[harmonic transition-state theory on optB88-vdW//rev-vdW-DF2] H loss from SiH3CH3* to give SiH2CH3* and H* on the Si-terminated (111) facet of C54-type TiSi2 already carrying 8.8 Si adatoms per nm², 1.36 nm² cell (remark: the same calculation in rev-vdW-DF2 missed its lab check on clean surfaces' barriers): log10(kf/s⁻¹) at 200 °C = 1.6, log10(kf/s⁻¹) at 300 °C = 3.3, log10(kf/s⁻¹) at 400 °C = 4.6, base-10 logarithm of the per-site reverse rate constant in s⁻¹ at 300 °C and unit coverages = -0.3, log10 of the reactive sticking probability at 300 °C = -8.4
[r2SCAN ΔSCF on r2SCAN+rVV10 geometries] bare TiN (100) substrate, C atom (bonded to 3 H and Al; one of 2 alike) of intact adsorbed AlHMe2, coverage 0.86 per nm² (remark: not checked against measurements; the hole is probably overscreened in this small cell): core-level C 1s binding-energy shift (relative to C bonded to 3 H and Al in gaseous AlHMe2, after adding the adsorbate-free surface's work function) = -2.29 eV, final-state (screening) part of the C 1s shift (relative to C bonded to 3 H and Al in gaseous AlHMe2, after adding the adsorbate-free surface's work function) = -2.11 eV
[RPBE on rescaled rev-vdW-DF2 geometries] subsurface interstitial P under the Si-terminated IrSi(011) surface, axes b < a < c, 1.3 P atoms/nm², most stable site up to 2.15 Å deep (remark: the same calculation in rev-vdW-DF2 missed its lab check on pure metals; a host atom moved far off its site; metastable, as a structure with a displaced host atom lies over 1 eV lower): ΔE_abs for PH3(g) → P(abs) + 3/2 H2(g) (negative if exothermic) = 1.64 eV, ΔE vs. P(ads) = 2.11 eV
[ωB97M-V with measured sublimation enthalpies] reaction of one gaseous Pt(CH2CHCH2)2 with one gaseous H2O2 to give solid platinum plus 2 gaseous CH2CCH2 and 2 gaseous H2O (remark: this method missed its lab check): enthalpy change of the reaction at 298 K = -2.37 eV
[LAK on r2SCAN geometries] amorphous In-Zn-O with In:Zn = 1:3, O atom (bonded to 2 In and 1 Zn; 2.14 Å from the defect) at an O vacancy (charge +2; the missing O was bonded to 1 In and 3 Zn; nearest metals Zn at 2.3 Å, Zn at 2.3 Å, Zn at 2.5 Å, In at 2.5 Å and Zn at 3.1 Å) (remark: such values missed their lab check; a learned potential made the glass; includes a lasting rearrangement of the glass): nuclear quadrupole coupling constant C_Q of ¹⁷O = 3.63 MHz
[hybrid DFT (HSE06)] cubic yttrium(III) oxide, O-site F neighboring Y-site Hf, charge -1, spin 1/2, on the Y site with 6 O at a mean 2.28 Å, about C1 symmetry, nucleus: Hf with 5 O at 2.05 to 2.43 Å, part of the defect, 3.96 Å from the atom with the most spin (remark: hardly checked against measurements for such a metal; the isotropic part lacks core polarization): smallest-magnitude principal value of the ¹⁷⁷Hf hyperfine tensor = 0.28 MHz, ¹⁷⁷Hf A-tensor eigenvalue of intermediate magnitude = 0.45 MHz, ¹⁷⁷Hf A-tensor eigenvalue of largest magnitude = 0.91 MHz
[DD-PBE0 on HSE06 geometries] C in Fd-3m, Se on C's site, charge -1, spin 1/2, about Cs symmetry, nucleus: Se with 4 C at 1.84 to 1.87 Å, part of the defect and with the most spin (remark: this charge is never the stable one; probably depends on the cell's size): Voronoi spin population of the atom = 0.201 electrons
[r2SCAN on HSE06 geometries] HZO in Pc, O-site C neighboring Hf-site W, polar orthorhombic phase, Hf and Zr in alternate (001) planes, charge +1, spin 1/2, on the O site with 2 Hf and 1 Zr at a mean 2.11 Å, about C1 symmetry, nucleus: W with 1 C at 1.85 Å and 6 O at 1.99 to 2.28 Å, part of the defect, 1.85 Å from the atom with the most spin (remark: transition-metal guests' couplings missed their lab check; this charge is never the stable one; the orbital term is left out, and may be large; the isotropic part lacks core polarization; in a test radical the isotropic part was over 25% off the all-electron value): axial hyperfine parameter b for ¹⁸³W (with A∥ = a + 2b) = -7.12 MHz
[HISS] hafnium orthosilicate in I41/amd, Si-on-Hf antisite defect, net spin 2 μB at charge +2 and 1 μB at charge +1 (remark: the same atoms are lower as another defect; such barriers missed their lab check, and real ones can be far lower): Eb,p (classical, CC diagram, q = +1 before capture) = 0.03 eV, hole capture barrier from Marcus theory (initial charge state +1) = 0.04 eV
[r2SCAN+rVV10] Ge(110), with one H on each top Ge atom, etch step (*Ge)GeH3 + H(g) → *Ge• + GeH4(g) (H• breaking the last Ge-Ge back bond; once the site has reacted with 2 H2), 1.36 nm² cell (remark: not checked against measurements): ΔE_rxn (separated reactants → separated products) = -1.87 eV, energy change from the separated reactants to the products as adsorbed, desorption not included = -2.12 eV, reaction energy of the product desorption step = 0.25 eV
[CCSD(T)//ωB97X-D3(BJ)] gas-phase DEA reaction AlCl2(OCH2CF3) + e⁻ → AlCl(OCH2CF3)⁻ + Cl (remark: not checked against measurements): thermodynamic energy threshold E_thr at 0 K = 2.75 eV
[r2SCAN+rVV10] an antiparallel bilayer of CdCl2 sliding from AbC AcB to AbC BaC stacking, sites lettered from the bottom, anions in capitals (remark: not checked against measurements): C11 (2D, monolayer) = 33.0 N/m, C12 (2D, monolayer) = 10.6 N/m